Simulation summary

CuMg4Tl5 in P4/m was studied in r2SCAN, where its ΔHf equals 0.02 eV per atom.

NbH3 (niobium trihydride) in Pm-3n was studied in r2SCAN, where its ΔHf equals 0.03 eV per atom.

cubic perovskite cesium lead chloride was studied in r2SCAN, where its ΔHf equals -1.76 eV per atom.

Within r2SCAN, C2Ca2F2KNaO6 in P-3m1 is found to have a ΔHf of -2.48 eV per atom.

Within HSE06, Li2GeO3 (lithium metagermanate) in Cmc21 is found to have a ΔHf of -2.04 eV per atom.

CaGa4 in I4/mmm was studied in r2SCAN, where its ΔHf equals -0.42 eV per atom.

RuGaAl in P4/nmm was studied in r2SCAN+rVV10, where its ΔHf equals -0.56 eV per atom.

AsGeV in P4/nmm was studied in r2SCAN, where its ΔHf equals -0.28 eV per atom.

Within r2SCAN+rVV10, NaScSe3Zn in Pnma is found to have a ΔHf of -1.44 eV per atom.

Within r2SCAN+rVV10, Br6Cs3Sb in Fm-3m is found to have a ΔHf of -1.46 eV per atom.

BrI6LiZn in P1 was studied in r2SCAN, where its ΔHf equals -0.56 eV per atom.

AsMnPt5 in P4/mmm was studied in r2SCAN, where its ΔHf equals -0.43 eV per atom.

Within r2SCAN+rVV10, Cd5SbTe4 in I-4m2 is found to have a ΔHf of -0.36 eV per atom.

Within rev-vdW-DF2, HfSiSe (hafnium silicon selenide) in P4/nmm is found to have a ΔHf of -1.03 eV per atom.

Within r2SCAN+rVV10, HfSbTi in I4/mmm is found to have a ΔHf of -0.61 eV per atom.

Zr2SiSb3 in P-4m2 was studied in r2SCAN+rVV10, where its ΔHf equals -0.66 eV per atom.